Relaxed structures from a DFT study of the reaction O-H* + HfCl4 → O-HfCl3* + HCl (first ligand exchange) on hydroxylated monoclinic HfO2(-111), with 2.3 terminal OH, 2.3 bridging OH and 2.3 H2O per nm²

They can include metastable forms, forms that only their symmetry keeps from distorting, and reference structures, such as a clean host or a free molecule. Many lattices were held, and may come from another functional. Learned potentials proposed many of the starting structures, and made any amorphous part.

A slab (4 Cl, 24 H, 37 Hf and 84 O atoms), relaxed in r2SCAN+rVV10 with the first 54 atoms held:
149
Lattice="11.8704 0 0 -4.9449 11.0328 0 0 0 27.5" pbc="T T F"
H 5.781 0.335 6.001
H 0.175 4.016 6.001
H 6.436 7.677 6
H 2.74 1.61 6.149
H 3.403 8.965 6.148
O 3.085 2.509 6.249
H 2.27 3.106 6.204
H 9.008 5.277 6.155
H 8.532 6.772 6.205
O 3.746 9.864 6.249
H 2.931 10.46 6.204
O -2.521 6.178 6.25
O 6.57 0.337 6.549
O 7.226 7.679 6.548
O 0.965 4.016 6.55
H 7.351 2.435 6.778
H 1.745 6.111 6.779
H -3.86 9.795 6.774
O 7.866 3.129 7.224
O 2.26 6.805 7.224
O -3.345 10.486 7.223
O 10.631 0.476 7.784
O 5.025 4.154 7.785
O -0.58 7.831 7.784
O 4.208 0.469 7.934
O -1.397 4.146 7.936
O 4.867 7.824 7.935
Hf 9.511 2.274 8.338
Hf 3.906 5.952 8.338
Hf -1.699 9.63 8.337
Hf 3.778 2.548 8.42
Hf -1.828 6.225 8.42
Hf 4.438 9.903 8.42
O 8.237 0.675 8.486
O 2.632 4.353 8.487
O -2.974 8.031 8.483
Hf 6.253 0.118 8.597
O 1.75 1.951 8.561
Hf 0.649 3.796 8.598
O 8.016 5.628 8.565
Hf 6.913 7.473 8.598
O 2.41 9.307 8.561
Hf 0.501 0.396 8.899
Hf 6.766 4.074 8.9
Hf 1.161 7.751 8.899
O 5.815 2.093 9.198
O 0.21 5.771 9.199
O 6.476 9.449 9.198
O -0.583 2.231 9.48
O 5.682 5.909 9.48
O 0.077 9.586 9.479
O 8.479 3.11 9.806
O 2.873 6.789 9.806
O -2.731 10.466 9.805
O 3.747 2.851 10.452
O -1.856 6.546 10.464
O 4.404 10.215 10.451
O 6.621 0.182 10.836
O 1.015 3.853 10.838
O 7.283 7.523 10.839
O 0.193 0.286 11.019
O 6.471 3.972 11.029
O 0.864 7.648 11.023
Hf 5.463 1.996 11.346
Hf -0.146 5.681 11.35
Hf 6.129 9.349 11.354
O 4.198 0.412 11.566
Hf -0.269 2.298 11.614
O -1.404 4.095 11.556
Hf 5.996 5.988 11.649
O 4.86 7.768 11.554
Hf 0.389 9.661 11.614
O 9.647 1.689 11.846
Hf 8.515 3.507 11.8
O 4.042 5.364 11.841
Hf 2.916 7.183 11.805
O -1.554 9.036 11.842
Hf -2.706 10.84 11.808
Hf 8.397 0.093 12.03
Hf 2.792 3.767 12.025
Hf -2.822 7.458 12.054
O 1.75 1.803 12.359
O 8.042 5.499 12.372
O 2.41 9.18 12.369
O 7.231 1.954 12.594
O 1.631 5.624 12.575
O -3.973 9.286 12.566
O 4.503 2.866 12.937
O 5.133 10.214 12.934
O -1.092 6.56 12.968
O -0.241 2.735 13.623
O 6.069 6.427 13.648
O 0.44 10.087 13.631
O 8.853 3.59 13.92
O 3.241 7.307 13.929
O -2.359 10.923 13.927
O 2.397 3.645 14.128
O 8.029 0.035 14.17
O -3.159 7.369 14.206
Hf 1.478 1.706 14.492
Hf 7.752 5.412 14.502
Hf 2.144 9.078 14.503
O 0.184 0.153 14.61
Hf 7.585 2.012 14.719
Hf 2.031 5.649 14.693
O 6.488 3.82 14.791
Hf -3.606 9.367 14.793
O 0.92 7.478 14.85
Hf 4.454 3.249 14.96
Hf -1.112 6.91 14.993
Hf 5.133 10.618 14.965
O 5.664 1.427 15.108
Hf -1.271 3.521 15.112
O 0.045 5.107 15.085
O 4.059 5.299 15.127
O 6.305 8.799 15.079
Hf -0.621 10.871 15.115
Hf 4.971 7.233 15.197
O -1.535 8.971 15.394
O 9.537 1.682 15.496
O 3.223 1.641 15.595
O -2.376 5.311 15.649
O 3.872 9.074 15.585
O 0.308 2.494 16.169
O 6.661 6.189 16.156
O 0.987 9.898 16.22
O 2.07 4.996 16.725
O -3.677 9.847 16.789
H 1.52 10.432 16.821
H 7.05 6.597 16.937
O 7.3 2.176 17.009
H 0.85 2.665 16.961
H 5.449 4.522 16.965
H 1.146 4.901 16.989
H 11.022 0.769 17.114
O 4.83 3.783 17.144
H 6.773 10.401 17.143
O 5.864 10.856 17.067
O -0.542 7.26 17.224
H -0.062 8.106 17.159
H 6.462 2.601 17.295
H -2.996 9.599 17.418
H 7.988 2.365 17.657
Cl 4.235 6.987 17.725
H -0.025 6.716 17.852
Hf 3.328 4.652 18.406
Cl 2.345 2.485 18.672
Cl 1.434 5.79 19.489
Cl 4.765 4.676 20.277

A slab (4 Cl, 24 H, 37 Hf and 84 O atoms), relaxed in r2SCAN+rVV10 with the first 54 atoms held:
149
Lattice="11.8704 0 0 -4.9449 11.0328 0 0 0 27.5" pbc="T T F"
H 5.781 0.335 6.001
H 0.175 4.016 6.001
H 6.436 7.677 6
H 2.74 1.61 6.149
H 3.403 8.965 6.148
O 3.085 2.509 6.249
H 2.27 3.106 6.204
H 9.008 5.277 6.155
H 8.532 6.772 6.205
O 3.746 9.864 6.249
H 2.931 10.46 6.204
O -2.521 6.178 6.25
O 6.57 0.337 6.549
O 7.226 7.679 6.548
O 0.965 4.016 6.55
H 7.351 2.435 6.778
H 1.745 6.111 6.779
H -3.86 9.795 6.774
O 7.866 3.129 7.224
O 2.26 6.805 7.224
O -3.345 10.486 7.223
O 10.631 0.476 7.784
O 5.025 4.154 7.785
O -0.58 7.831 7.784
O 4.208 0.469 7.934
O -1.397 4.146 7.936
O 4.867 7.824 7.935
Hf 9.511 2.274 8.338
Hf 3.906 5.952 8.338
Hf -1.699 9.63 8.337
Hf 3.778 2.548 8.42
Hf -1.828 6.225 8.42
Hf 4.438 9.903 8.42
O 8.237 0.675 8.486
O 2.632 4.353 8.487
O -2.974 8.031 8.483
Hf 6.253 0.118 8.597
O 1.75 1.951 8.561
Hf 0.649 3.796 8.598
O 8.016 5.628 8.565
Hf 6.913 7.473 8.598
O 2.41 9.307 8.561
Hf 0.501 0.396 8.899
Hf 6.766 4.074 8.9
Hf 1.161 7.751 8.899
O 5.815 2.093 9.198
O 0.21 5.771 9.199
O 6.476 9.449 9.198
O -0.583 2.231 9.48
O 5.682 5.909 9.48
O 0.077 9.586 9.479
O 8.479 3.11 9.806
O 2.873 6.789 9.806
O -2.731 10.466 9.805
O 4.399 10.2 10.444
O 3.738 2.854 10.46
O -1.857 6.537 10.456
O 6.619 0.169 10.84
O 1.022 3.851 10.838
O 7.271 7.516 10.836
O 0.202 0.297 11.019
O 6.47 3.977 11.023
O 0.864 7.639 11.023
Hf 5.454 2.001 11.347
Hf -0.131 5.674 11.347
Hf 6.124 9.346 11.347
O -1.403 4.098 11.546
O 4.202 0.411 11.579
Hf -0.267 2.302 11.611
O 4.862 7.762 11.608
Hf 0.39 9.647 11.61
Hf 5.992 5.982 11.66
O 9.646 1.696 11.84
Hf 8.515 3.522 11.795
O 4.038 5.354 11.828
Hf 2.912 7.146 11.824
O -1.559 9.035 11.822
Hf -2.705 10.845 11.805
Hf 8.399 0.098 12.011
Hf -2.828 7.457 12.03
Hf 2.789 3.773 12.056
O 1.767 1.819 12.384
O 8.02 5.509 12.381
O 2.429 9.14 12.386
O -3.977 9.287 12.546
O 7.234 1.968 12.572
O 1.624 5.615 12.601
O 4.524 2.901 12.939
O -1.102 6.557 12.943
O 5.142 10.245 12.903
O -0.223 2.765 13.607
O 0.427 10.028 13.619
O 5.988 6.313 13.696
O 8.843 3.597 13.91
O -2.364 10.892 13.911
O 3.258 7.191 14.012
O 8.021 0.033 14.126
O 2.465 3.699 14.207
O -3.174 7.371 14.168
Hf 1.467 1.707 14.501
Hf 7.731 5.409 14.529
Hf 2.14 9.057 14.493
O 0.185 0.169 14.569
Hf 7.595 1.994 14.685
Hf 1.997 5.659 14.829
O 0.885 7.491 14.844
Hf -3.608 9.365 14.769
O 6.525 3.783 14.915
Hf -1.133 6.907 14.941
Hf 5.125 10.655 14.922
O 5.653 1.373 14.974
Hf 4.49 3.166 14.997
O 6.295 8.829 15.008
Hf -1.269 3.534 15.1
O 0.05 5.11 15.056
Hf -0.631 10.832 15.095
Hf 5.02 7.29 15.259
O -1.562 8.943 15.408
O 9.543 1.69 15.456
O 3.879 9.118 15.512
O 3.231 1.588 15.559
O -2.362 5.321 15.638
O 4.015 5.214 15.675
O 0.292 2.51 16.141
O 6.761 6.347 16.121
O 0.998 9.899 16.205
O -3.675 9.969 16.733
H 1.551 10.482 16.743
H 0.851 2.811 16.897
O 1.997 5.685 16.933
O 7.263 1.628 16.956
O 5.848 10.888 17.024
H 11.005 0.802 17.074
O 4.933 3.23 17.115
H 6.763 6.057 17.055
H 6.764 10.445 17.092
H 6.381 1.955 17.245
O -0.45 7.146 17.203
H 0.013 8.005 17.16
H 5.776 3.698 17.28
H 1.198 5.872 17.442
H -3.068 9.66 17.408
H 7.913 1.84 17.637
Cl 4.418 7.438 17.706
Hf 3.761 4.923 17.867
H -1.11 7.217 17.903
Cl 2.297 2.979 18.321
Cl 6.161 5.016 18.875
Cl 2.939 5.703 19.977

A slab (4 Cl, 24 H, 37 Hf and 84 O atoms), relaxed in r2SCAN+rVV10 with the first 54 atoms held:
149
Lattice="11.8704 0 0 -4.9449 11.0328 0 0 0 27.5" pbc="T T F"
H 5.781 0.335 6.001
H 0.175 4.016 6.001
H 6.436 7.677 6
H 2.74 1.61 6.149
H 3.403 8.965 6.148
O 3.085 2.509 6.249
H 2.27 3.106 6.204
H 9.008 5.277 6.155
H 8.532 6.772 6.205
O 3.746 9.864 6.249
H 2.931 10.46 6.204
O -2.521 6.178 6.25
O 6.57 0.337 6.549
O 7.226 7.679 6.548
O 0.965 4.016 6.55
H 7.351 2.435 6.778
H 1.745 6.111 6.779
H -3.86 9.795 6.774
O 7.866 3.129 7.224
O 2.26 6.805 7.224
O -3.345 10.486 7.223
O 10.631 0.476 7.784
O 5.025 4.154 7.785
O -0.58 7.831 7.784
O 4.208 0.469 7.934
O -1.397 4.146 7.936
O 4.867 7.824 7.935
Hf 9.511 2.274 8.338
Hf 3.906 5.952 8.338
Hf -1.699 9.63 8.337
Hf 3.778 2.548 8.42
Hf -1.828 6.225 8.42
Hf 4.438 9.903 8.42
O 8.237 0.675 8.486
O 2.632 4.353 8.487
O -2.974 8.031 8.483
Hf 6.253 0.118 8.597
O 1.75 1.951 8.561
Hf 0.649 3.796 8.598
O 8.016 5.628 8.565
Hf 6.913 7.473 8.598
O 2.41 9.307 8.561
Hf 0.501 0.396 8.899
Hf 6.766 4.074 8.9
Hf 1.161 7.751 8.899
O 5.815 2.093 9.198
O 0.21 5.771 9.199
O 6.476 9.449 9.198
O -0.583 2.231 9.48
O 5.682 5.909 9.48
O 0.077 9.586 9.479
O 8.479 3.11 9.806
O 2.873 6.789 9.806
O -2.731 10.466 9.805
O 4.401 10.202 10.442
O 3.739 2.855 10.46
O -1.856 6.539 10.459
O 6.618 0.171 10.838
O 1.022 3.854 10.84
O 7.273 7.516 10.838
O 0.202 0.297 11.019
O 6.47 3.979 11.023
O 0.865 7.637 11.026
Hf 5.454 2 11.346
Hf 6.126 9.345 11.347
Hf -0.136 5.678 11.355
O -1.405 4.098 11.543
O 4.201 0.413 11.576
Hf -0.268 2.304 11.609
O 4.862 7.763 11.603
Hf 0.391 9.648 11.609
Hf 5.993 5.984 11.658
O 9.646 1.698 11.842
Hf 8.513 3.524 11.794
O 4.037 5.354 11.825
Hf 2.913 7.147 11.824
O -1.557 9.035 11.826
Hf -2.706 10.843 11.804
Hf 8.399 0.101 12.007
Hf -2.822 7.455 12.04
Hf 2.789 3.772 12.053
O 1.767 1.82 12.381
O 8.019 5.51 12.386
O 2.432 9.144 12.38
O -3.976 9.286 12.547
O 7.23 1.97 12.571
O 1.626 5.609 12.611
O 4.522 2.901 12.941
O 5.142 10.246 12.9
O -1.102 6.55 12.956
O -0.219 2.777 13.605
O 0.429 10.043 13.614
O 5.984 6.317 13.691
O 8.837 3.592 13.906
O -2.363 10.894 13.91
O 3.271 7.191 14.004
O 8.023 0.041 14.122
O 2.464 3.7 14.206
O -3.172 7.376 14.179
Hf 1.467 1.707 14.494
Hf 7.73 5.414 14.532
Hf 2.14 9.063 14.483
O 0.187 0.17 14.566
Hf 7.593 1.998 14.684
Hf 1.999 5.658 14.816
O 0.902 7.482 14.781
Hf -3.607 9.367 14.773
O 6.521 3.789 14.927
Hf 5.126 10.658 14.918
O 5.65 1.385 14.982
Hf 4.488 3.171 14.995
Hf -1.131 6.915 14.975
O 6.293 8.834 15.001
Hf -1.277 3.533 15.096
O 0.056 5.109 15.099
Hf -0.631 10.838 15.094
Hf 5.019 7.295 15.248
O -1.554 8.951 15.411
O 9.54 1.694 15.458
O 3.881 9.123 15.503
O 3.228 1.595 15.557
O -2.365 5.311 15.623
O 3.995 5.229 15.682
O 0.284 2.495 16.133
O 6.749 6.364 16.116
O 1.006 9.907 16.186
O -3.674 9.967 16.736
H 1.56 10.47 16.743
H 0.845 2.729 16.911
O 7.272 1.624 16.958
O 1.889 5.603 16.996
O 5.847 10.874 17.019
H 10.992 0.789 17.082
O 4.914 3.231 17.128
H 6.77 6.07 17.05
O -0.428 7.218 17.147
H -0.221 8.169 17.149
H 6.771 10.437 17.082
H 6.39 1.93 17.259
H 5.769 3.682 17.284
H 1.213 5.008 17.348
H 0.44 6.787 17.296
H -3.119 9.572 17.413
H 7.925 1.839 17.637
Cl 4.287 7.419 17.684
Hf 3.779 4.917 17.882
Cl 2.255 2.981 18.315
Cl 6.197 5.054 18.815
Cl 3.073 5.596 20.053

A slab (4 Cl, 24 H, 37 Hf and 84 O atoms), relaxed in r2SCAN+rVV10 with the first 54 atoms held:
149
Lattice="11.8704 0 0 -4.9449 11.0328 0 0 0 27.5" pbc="T T F"
H 5.781 0.335 6.001
H 0.175 4.016 6.001
H 6.436 7.677 6
H 2.74 1.61 6.149
H 3.403 8.965 6.148
O 3.085 2.509 6.249
H 2.27 3.106 6.204
H 9.008 5.277 6.155
H 8.532 6.772 6.205
O 3.746 9.864 6.249
H 2.931 10.46 6.204
O -2.521 6.178 6.25
O 6.57 0.337 6.549
O 7.226 7.679 6.548
O 0.965 4.016 6.55
H 7.351 2.435 6.778
H 1.745 6.111 6.779
H -3.86 9.795 6.774
O 7.866 3.129 7.224
O 2.26 6.805 7.224
O -3.345 10.486 7.223
O 10.631 0.476 7.784
O 5.025 4.154 7.785
O -0.58 7.831 7.784
O 4.208 0.469 7.934
O -1.397 4.146 7.936
O 4.867 7.824 7.935
Hf 9.511 2.274 8.338
Hf 3.906 5.952 8.338
Hf -1.699 9.63 8.337
Hf 3.778 2.548 8.42
Hf -1.828 6.225 8.42
Hf 4.438 9.903 8.42
O 8.237 0.675 8.486
O 2.632 4.353 8.487
O -2.974 8.031 8.483
Hf 6.253 0.118 8.597
O 1.75 1.951 8.561
Hf 0.649 3.796 8.598
O 8.016 5.628 8.565
Hf 6.913 7.473 8.598
O 2.41 9.307 8.561
Hf 0.501 0.396 8.899
Hf 6.766 4.074 8.9
Hf 1.161 7.751 8.899
O 5.815 2.093 9.198
O 0.21 5.771 9.199
O 6.476 9.449 9.198
O -0.583 2.231 9.48
O 5.682 5.909 9.48
O 0.077 9.586 9.479
O 8.479 3.11 9.806
O 2.873 6.789 9.806
O -2.731 10.466 9.805
O 4.401 10.197 10.443
O 3.747 2.854 10.45
O -1.864 6.535 10.456
O 6.624 0.164 10.833
O 1.014 3.86 10.843
O 7.272 7.518 10.838
O 0.198 0.298 11.025
O 6.471 3.977 11.024
O 0.861 7.637 11.02
Hf 5.47 1.989 11.328
Hf -0.146 5.681 11.349
Hf 6.132 9.348 11.343
O 4.206 0.411 11.56
O -1.406 4.097 11.563
O 4.862 7.759 11.593
Hf 0.387 9.647 11.607
Hf -0.274 2.312 11.662
Hf 5.991 5.982 11.653
O 9.644 1.689 11.847
Hf 8.521 3.514 11.805
O 4.038 5.349 11.831
Hf 2.915 7.15 11.815
O -1.56 9.042 11.818
Hf -2.706 10.852 11.8
Hf 8.4 0.089 12.009
Hf 2.781 3.767 12.025
Hf -2.825 7.468 12.035
O 1.774 1.825 12.357
O 8.018 5.508 12.381
O 2.424 9.135 12.371
O -3.974 9.296 12.549
O 7.238 1.961 12.56
O 1.618 5.617 12.603
O 4.522 2.871 12.917
O -1.104 6.58 12.939
O 5.138 10.215 12.906
O 0.425 10.045 13.616
O -0.222 2.744 13.663
O 5.98 6.334 13.697
O 8.856 3.603 13.946
O -2.341 10.918 13.907
O 3.267 7.186 13.989
O 7.989 0.004 14.111
O 2.484 3.7 14.16
O -3.191 7.395 14.167
Hf 1.472 1.713 14.481
Hf 7.746 5.408 14.499
Hf 2.146 9.06 14.475
O 0.2 0.142 14.565
Hf 7.624 1.98 14.671
O 6.507 3.794 14.805
Hf 1.957 5.647 14.766
O 0.902 7.482 14.784
Hf -3.599 9.387 14.778
Hf 4.509 3.151 14.922
Hf 5.141 10.644 14.917
O 5.674 1.387 15.021
Hf -1.145 6.932 14.953
O 0.023 5.118 15.069
O 6.326 8.783 15.086
Hf -0.622 10.846 15.1
Hf 5.001 7.282 15.232
O 9.587 1.596 15.3
Hf -1.299 3.537 15.269
O -1.561 8.969 15.41
O 3.884 9.091 15.507
O 3.259 1.624 15.578
O 3.951 5.231 15.642
O -2.392 5.398 15.587
O 0.467 2.56 16.084
O 6.64 6.177 16.189
O 1.005 9.888 16.195
O -3.651 10.034 16.739
H 5.907 4.064 16.846
H 1.553 10.437 16.772
O 7.478 1.908 16.916
H 0.793 2.565 16.998
O 1.819 5.502 16.994
H 7.067 6.528 16.978
O 5.798 10.822 17.048
O 5.146 3.497 17.088
O -0.442 7.249 17.136
H -0.125 8.169 17.075
H 6.769 10.523 17.108
H 1.118 4.878 17.233
H 10.709 0.715 17.335
H 6.65 2.267 17.294
H 0.367 6.729 17.312
H 8.254 2.296 17.393
H -3.048 9.69 17.404
Hf 3.734 4.868 17.742
Cl 4.203 7.349 17.731
Cl 10.034 3.357 17.762
Cl 2.359 3.054 18.544
Cl 4.822 5.026 19.845

A slab (4 Cl, 24 H, 37 Hf and 84 O atoms), relaxed in r2SCAN+rVV10 with the first 54 atoms held:
149
Lattice="11.8704 0 0 -4.9449 11.0328 0 0 0 27.5" pbc="T T F"
H 5.781 0.335 6.001
H 0.175 4.016 6.001
H 6.436 7.677 6
H 2.74 1.61 6.149
H 3.403 8.965 6.148
O 3.085 2.509 6.249
H 2.27 3.106 6.204
H 9.008 5.277 6.155
H 8.532 6.772 6.205
O 3.746 9.864 6.249
H 2.931 10.46 6.204
O -2.521 6.178 6.25
O 6.57 0.337 6.549
O 7.226 7.679 6.548
O 0.965 4.016 6.55
H 7.351 2.435 6.778
H 1.745 6.111 6.779
H -3.86 9.795 6.774
O 7.866 3.129 7.224
O 2.26 6.805 7.224
O -3.345 10.486 7.223
O 10.631 0.476 7.784
O 5.025 4.154 7.785
O -0.58 7.831 7.784
O 4.208 0.469 7.934
O -1.397 4.146 7.936
O 4.867 7.824 7.935
Hf 9.511 2.274 8.338
Hf 3.906 5.952 8.338
Hf -1.699 9.63 8.337
Hf 3.778 2.548 8.42
Hf -1.828 6.225 8.42
Hf 4.438 9.903 8.42
O 8.237 0.675 8.486
O 2.632 4.353 8.487
O -2.974 8.031 8.483
Hf 6.253 0.118 8.597
O 1.75 1.951 8.561
Hf 0.649 3.796 8.598
O 8.016 5.628 8.565
Hf 6.913 7.473 8.598
O 2.41 9.307 8.561
Hf 0.501 0.396 8.899
Hf 6.766 4.074 8.9
Hf 1.161 7.751 8.899
O 5.815 2.093 9.198
O 0.21 5.771 9.199
O 6.476 9.449 9.198
O -0.583 2.231 9.48
O 5.682 5.909 9.48
O 0.077 9.586 9.479
O 8.479 3.11 9.806
O 2.873 6.789 9.806
O -2.731 10.466 9.805
O 3.755 2.869 10.447
O 4.411 10.229 10.449
O -1.869 6.528 10.461
O 6.625 0.176 10.841
O 1.011 3.863 10.837
O 7.282 7.519 10.835
O 0.196 0.286 11.028
O 6.474 3.978 11.019
O 0.861 7.646 11.021
Hf 6.127 9.348 11.348
Hf 5.47 2.002 11.353
Hf -0.151 5.678 11.35
O 4.856 7.764 11.537
O 4.203 0.417 11.553
Hf -0.261 2.302 11.643
O -1.401 4.089 11.575
Hf 5.993 5.978 11.609
Hf 0.389 9.66 11.615
Hf 8.521 3.504 11.82
O 4.038 5.375 11.845
Hf 2.906 7.186 11.799
O -1.561 9.031 11.82
Hf -2.7 10.844 11.796
O 9.665 1.688 11.887
Hf 8.393 0.098 12.035
Hf 2.789 3.777 12.021
Hf -2.82 7.451 12.05
O 1.78 1.821 12.336
O 8.012 5.495 12.4
O 2.416 9.174 12.373
O 7.259 1.972 12.567
O 1.614 5.632 12.592
O -3.967 9.274 12.574
O 4.497 2.903 12.917
O 5.104 10.15 12.929
O -1.11 6.562 12.954
O 6.031 6.432 13.623
O 0.421 10.05 13.62
O -0.187 2.747 13.653
O 3.212 7.256 13.922
O -2.318 10.926 13.886
O 8.904 3.68 14.024
O 8.025 0.015 14.169
O 2.431 3.695 14.152
O -3.165 7.359 14.215
O 0.169 0.143 14.452
Hf 1.525 1.671 14.467
Hf 7.706 5.432 14.529
Hf 2.142 9.102 14.506
O 6.482 3.85 14.711
Hf 1.973 5.672 14.711
Hf 7.611 2.008 14.777
O 0.873 7.524 14.812
Hf -3.6 9.402 14.763
O 5.644 1.439 14.914
Hf 4.472 3.259 14.948
Hf 5.156 10.61 14.937
Hf -1.114 6.992 14.977
O -0.016 5.128 15.07
Hf 4.973 7.224 15.111
O 6.358 8.793 15.148
Hf -0.604 10.902 15.109
Hf -1.222 3.461 15.202
O 9.651 1.601 15.348
O 3.944 5.335 15.443
O -1.551 8.981 15.41
O 3.274 1.665 15.574
O 3.89 9.001 15.599
O 9.365 5.416 15.92
O 0.523 2.517 16.07
O 6.509 6.224 16.167
O 1.056 10.026 16.177
O -3.485 10.516 16.544
H 1.582 10.684 16.662
O 7.326 1.898 16.816
H 6.968 6.759 16.842
O 1.803 5.998 16.926
H 0.755 2.411 16.994
H 6.913 10.709 16.983
O 5.894 10.819 17.042
H 5.986 2.709 17.132
O 5.158 3.302 17.074
H 0.876 6.2 17.223
O -0.723 6.841 17.156
H -2.989 10.079 17.247
H 10.677 0.695 17.329
H 5.501 4.182 17.302
H 8.047 2.089 17.428
H 2.297 5.533 17.608
H -0.556 7.696 17.575
Cl -1.453 3.377 17.876
Hf -2.361 5.724 18.002
Cl 8.337 7.856 18.048
Cl 7.493 4.714 18.824
Cl -1.171 5.991 20.036

A slab (4 Cl, 24 H, 37 Hf and 84 O atoms), relaxed in r2SCAN+rVV10 with the first 54 atoms held:
149
Lattice="11.8704 0 0 -4.9449 11.0328 0 0 0 27.5" pbc="T T F"
H 5.781 0.335 6.001
H 0.175 4.016 6.001
H 6.436 7.677 6
H 2.74 1.61 6.149
H 3.403 8.965 6.148
O 3.085 2.509 6.249
H 2.27 3.106 6.204
H 9.008 5.277 6.155
H 8.532 6.772 6.205
O 3.746 9.864 6.249
H 2.931 10.46 6.204
O -2.521 6.178 6.25
O 6.57 0.337 6.549
O 7.226 7.679 6.548
O 0.965 4.016 6.55
H 7.351 2.435 6.778
H 1.745 6.111 6.779
H -3.86 9.795 6.774
O 7.866 3.129 7.224
O 2.26 6.805 7.224
O -3.345 10.486 7.223
O 10.631 0.476 7.784
O 5.025 4.154 7.785
O -0.58 7.831 7.784
O 4.208 0.469 7.934
O -1.397 4.146 7.936
O 4.867 7.824 7.935
Hf 9.511 2.274 8.338
Hf 3.906 5.952 8.338
Hf -1.699 9.63 8.337
Hf 3.778 2.548 8.42
Hf -1.828 6.225 8.42
Hf 4.438 9.903 8.42
O 8.237 0.675 8.486
O 2.632 4.353 8.487
O -2.974 8.031 8.483
Hf 6.253 0.118 8.597
O 1.75 1.951 8.561
Hf 0.649 3.796 8.598
O 8.016 5.628 8.565
Hf 6.913 7.473 8.598
O 2.41 9.307 8.561
Hf 0.501 0.396 8.899
Hf 6.766 4.074 8.9
Hf 1.161 7.751 8.899
O 5.815 2.093 9.198
O 0.21 5.771 9.199
O 6.476 9.449 9.198
O -0.583 2.231 9.48
O 5.682 5.909 9.48
O 0.077 9.586 9.479
O 8.479 3.11 9.806
O 2.873 6.789 9.806
O -2.731 10.466 9.805
O -1.858 6.548 10.447
O 3.736 2.843 10.461
O 4.414 10.22 10.451
O 6.617 0.184 10.838
O 1.015 3.838 10.831
O 7.283 7.531 10.844
O 0.208 0.298 11.018
O 6.467 3.964 11.021
O 0.856 7.644 11.027
Hf -0.14 5.67 11.346
Hf 5.458 1.999 11.35
Hf 6.128 9.358 11.356
O -1.409 4.085 11.545
O 4.205 0.412 11.582
Hf -0.272 2.299 11.607
Hf 5.993 5.979 11.616
O 4.865 7.772 11.568
Hf 0.399 9.656 11.643
O 9.642 1.695 11.841
Hf 8.511 3.502 11.802
O 4.042 5.354 11.808
Hf 2.903 7.166 11.797
Hf -2.688 10.86 11.818
O -1.549 9.044 11.879
Hf 8.395 0.098 12.027
Hf 2.785 3.775 12.044
Hf -2.819 7.451 12.032
O 2.442 9.176 12.343
O 1.744 1.815 12.396
O 8.02 5.488 12.376
O 7.22 1.949 12.6
O 1.636 5.596 12.562
O -3.953 9.329 12.571
O -1.162 6.482 12.921
O 5.167 10.272 12.926
O 4.508 2.9 12.95
O -0.237 2.737 13.628
O 6.013 6.338 13.625
O 0.464 10.089 13.652
O 8.82 3.563 13.928
O 3.277 7.233 13.888
O 2.627 0.004 14.023
O 8.046 0.016 14.163
O 2.441 3.679 14.196
O -3.195 7.356 14.163
Hf 1.441 1.753 14.529
Hf 7.744 5.416 14.511
O 0.826 7.497 14.457
Hf 2.172 9.021 14.471
Hf 7.578 1.979 14.728
O 0.223 0.156 14.778
Hf 1.997 5.713 14.758
Hf -3.608 9.35 14.77
O 6.497 3.83 14.87
Hf -1.117 6.925 14.933
O 6.288 8.78 14.887
O 5.577 1.441 15.049
Hf 4.492 3.307 14.97
Hf 5.132 10.598 14.964
Hf -1.289 3.543 15.113
O 0.074 5.121 15.096
Hf 4.991 7.208 15.111
Hf -0.573 10.813 15.199
O -1.574 8.95 15.328
O 4.053 5.286 15.415
O 9.545 1.668 15.501
O 9.487 5.313 15.612
O 3.92 9.004 15.568
O 3.103 1.758 15.913
O 0.295 2.607 16.13
O 1.149 9.85 16.08
O 6.664 6.357 16.178
O 2.106 6.776 16.553
H 7.187 7.042 16.631
O -3.91 9.127 16.808
O 7.287 1.95 16.955
H 0.366 2.238 17.027
H 0.643 7.003 16.978
O -0.373 7.151 17.029
H 1.48 9.959 16.975
H 6.627 9.893 17.123
O 5.77 10.455 17.109
H 6.42 2.35 17.229
O 4.892 3.142 17.166
H 2.584 6.315 17.254
H -0.489 8.077 17.282
H -3.181 9.305 17.415
H 10.982 0.247 17.537
H 7.974 2.142 17.601
H 5.072 4 17.573
Cl -0.917 10.712 17.842
Hf 3.229 2.096 17.989
Cl 2.182 4.225 18.237
Cl 1.083 1.102 18.681
Cl 4.405 2.141 20.047
